| compound | space group | method | theoretical energy band gap [eV] |
|---|---|---|---|
| YMg5Rh | Cmcm | r2SCAN | 0.00 |